## a free-standing (110) film of 6 cation layers cut from tetragonal (P42/nmc) Hf0.5Zr0.5O2, indexed on a 3.6 × 3.6 × 5.2 Å cell, Hf and Zr in alternate planes, 2×1 cell, bare, held to its symmetry
r2SCAN+rVV10 results
remark: not checked against measurements; keeps its phase only while its symmetry is held
effective coordination number in cation layer 1 (counted from the surface, mean of both faces): 4.9
effective coordination number in cation layer 2 (counted from the surface, mean of both faces): 6.2
effective coordination number in cation layer 3 (counted from the surface, mean of both faces): 6.6

## Pca2_1 HfO$_2$ (110) slab in vacuum (12 cation layers), polar axis c, bare
r2SCAN+rVV10 results
remark: not checked against measurements
effective coordination number in cation layer 1 (counted from the surface, mean of both faces): 5.3
effective coordination number in cation layer 2 (counted from the surface, mean of both faces): 6.7
effective coordination number in cation layer 3 (counted from the surface, mean of both faces): 6.9
effective coordination number in cation layer 4 (counted from the surface, mean of both faces): 6.8
effective coordination number in cation layer 5 (counted from the surface, mean of both faces): 6.8
effective coordination number in cation layer 6 (counted from the surface, mean of both faces): 6.8